Computed values

At the optB86b-vdW level, the van der Waals bilayer of monolayer GaSe-type InS on polar monolayer α-In₂Se₃-type In₂S₃ (1×1 on 1×1 cells, the polar layer strained to fit, the polar layer's dipole away from GaSe-type InS, which lies on its sixfold side) (remark: not checked against measurements) shows an interlayer distance between facing atomic planes of 2.860 Å and an electrostatic potential jump across the slab, top minus bottom vacuum of -1.347 V.
According to RPBE//rev-vdW-DF2, H abstraction from H₂O* forming OH* and H* on Ir(211) functionalized with 1.6 acac per nm² (1.82 nm² cell, acac: acetylacetonate) (remark: not checked against measurements; the layer rearranges into a lower form than its reference; the layer has a lower arrangement that the search missed; the search may have missed a lower arrangement of the layer) has a reaction energy E_rxn, non-interacting separate adsorbates of -0.50 eV.
At the LAK ΔSCF on r²SCAN geometries level, the nearest metal to an H on metal at an O vacancy holding two H (charge 0) in amorphous Ga-Zn oxide (Ga:Zn = 1:1) (remark: not checked against measurements; a learned potential made the glass; some sites include a lasting rearrangement of the glass) shows an average Zn 2p binding energy shift for 7 sites occupied by Zn, with respect to the Zn average in the defect-free film of 0.04 eV, a minimum Zn 2p core-level binding-energy shift over 7 Zn sites (relative to the Zn mean in the defect-free film) of -0.16 eV, a Zn 2p core-level binding energy shift relative to the Zn average in the defect-free film (maximum over 7 sites where the atom is Zn) of 0.47 eV and a Zn 2p binding energy shift scatter (1σ, 7 sites where the selected atom is Zn) of 0.21 eV.
According to DFT-r2SCAN, a Ga atom (bonded to 4 O; 3.98 Å from the defect) at interstitial H (charge -1; as H on metal; nearest metals Zn at 1.6 Å, In at 1.9 Å, In at 3.0 Å, In at 3.4 Å and In at 3.5 Å) in non-crystalline In–Ga–Zn oxide with [In]:[Ga]:[Zn] = 3:1:1 (remark: such values missed their lab check; a learned potential made the glass; usually not the lowest form at this charge) has a C_Q(⁷¹Ga) of 10.0 MHz and a η (EFG) of 0.49.
At the DFT-r2SCAN level, elemental ruthenium (Ru) in No. 225 (in uniaxial strain normal to (111), lateral lattice held) (remark: run without spin, though a magnetic state lies lower at the highest stress) shows a minimum acoustic wave modulus ρv_min² (3% strain in tension) of 110.2 GPa.
At the optB88-vdW//rev-vdW-DF2 level, the reaction Rh(CH2CHCH2)3* + O* → Rh(CH2CHCH2)2* + CH2CH(CH2)O* on Rh(100) (remark: this method puts whole depositions too far uphill; a bond is so stretched that an adsorbate may be little more than its pieces) shows a reaction energy E_rxn, non-interacting separate adsorbates of -0.09 eV.
At the DFT-r2SCAN level, Li_i at the 90° Si-core Shockley partial in carborundum (SiC) in No. 216 (Burgers vector 1/6⟨112⟩, line along ⟨110⟩, glide plane (111), core structure: glide set, with the double-period reconstruction, one defect per 12.3 Å of line) shows a dNN(Li), bulk, q = +1 of 1.89 Å and a net charge on the lithium atom from Löwdin population analysis, for the bulk defect with total charge +1 of 0.78 e.
At the r²SCAN+rVV10 level, a freestanding ZrO₂ membrane with (1̄11) faces and 6 cation layers, derived from the monoclinic P21/c polymorph (with 2 H2O taken up on each face, doped with 1 Sr for Zr and 1 O vacancy per 44 Å² cell, dopants in the outermost cation layer) (remark: not checked against measurements; includes a lasting rearrangement of the host) shows a mean effective co-ordination number of strontium of 6.7, a mean Sr bond distance of 2.508 Å, a ⟨q_Bader⟩ of Sr of 1.65 e, a minimum distance between Sr and the oxygen vacancy of 3.84 Å and an average change in the vectors between bonded atoms far from any dopant of 0.01 Å.
At the DD-PBE0 on HSE06 geometries level, a substitutional vanadium impurity at the Si site in sinoite (disilicon dinitride oxide) (charge -1, spin 1, about C1 symmetry, nucleus: Si with 1 O at 1.63 Å and 3 N at 1.67 to 1.74 Å, 3.02 Å from the atom with the most spin) shows a Voronoi atomic spin population ρ of 0.005 electrons.
At the DFT-r2SCAN level, BP (F-43m) with Si on 6.25% of the P sites (2.7×10²¹ cm⁻³) (periodic array of neutral dopants, at the undoped r2SCAN lattice) (remark: not checked against measurements) shows a (E_VBM − EF)_SOC − (E_VBM − EF)_noSOC for the rigid-band pristine host with the same number of holes of 0.014 eV.
At the HSE06 on r²SCAN geometries level, a Ga atom (bonded to 4 O; 3.39 Å from the defect) at an O vacancy holding one H (charge +1; as H on metal; the missing O was bonded to 1 In and 2 Ga; nearest metals Ga at 1.8 Å, In at 2.3 Å, Ga at 3.0 Å, Ga at 3.6 Å and Ga at 3.7 Å) in amorphous InGaO_x (In/Ga = 1/5) (remark: such values missed their lab check; a learned potential made the glass; includes a lasting rearrangement of the glass) shows a C_Q(⁷¹Ga) of -19.0 MHz.
At the DFT-PBEsol level, the band of the antisymmetric Hf-N stretch of N bonded to two C and Hf (mixed with the rock of CH3 bonded to C; rock of CH3 bonded to N; one mode per cell) at the reacting site after the step N-H* + Hf(NEtMe)4 → N-Hf(NEtMe)3* + HNEtMe on Si(100)-(2×1) surface made up of H–Si–Si–NH₂ dimers with all NH₂ groups on one side of the row (1.2 nm² cell) (remark: the product may have lower forms) shows a vibrational frequency in the harmonic approximation of 549 cm-1.
According to r²SCAN-D4//ωB97X-D3(BJ), the gas-phase abstraction Sc(N(CH3)2)3 + H → Sc(CH3NCH2)(N(CH3)2)2 + H2 (remark: the same calculation in ωB97M-V missed its lab check on activation energies) has an activation enthalpy ΔH‡ at 298 K for the doublet pathway from isolated reactants of -66.1 kJ mol⁻¹.
According to RPBE//r²SCAN+rVV10, the etch step (*N)GeF3 + HF(g) → *NH + GeF4(g) (HF breaking the last Ge-N back bond; once the site has reacted with 2 HF; Ge in place of the reacting Si atom; the site also has a dative bond to *NH; the site also has a dative bond to *NH2) on β-Si₃N₄(0001) with a mixed termination of 6.0 NH₂ nm⁻² and 6.0 NH nm⁻² (1.50 nm² cell) (remark: r2SCAN+rVV10 missed its lab check on barriers; a higher saddle may lie on the way; other bonds change too; the by-product is still bonded; the reference surface relaxed to a lower form) has a reverse activation energy relative to the adsorbed products of 1.89 eV.
According to PBE0-D3(BJ)/SMD//B3LYP-D4, the aqueous cleavage of the Si-O bond of Si((CH2)3NH2)(OH)2-OSiH3 (a cluster model of a low-k film or a silane's monolayer) by acid hydrolysis with H3O⁺ (3 further explicit waters, etchant at 1 mol/L, associative path) (remark: this method missed its lab check; the change with temperature is unreliable) has a common logarithm of the transition-state theory (TST) rate per bond per second in 1 molar etchant at 80 °C of -1.2 and a common logarithm of the transition-state theory (TST) rate per bond per second in 1 molar etchant at 160 °C of 1.2.
According to DFT-HSE06, a Te_{Se} center in 3R-indium(II) selenide (on the 3a site with 3 In neighbours at a mean 2.65 Å) has an only thermodynamically stable charge state of 0.00 e.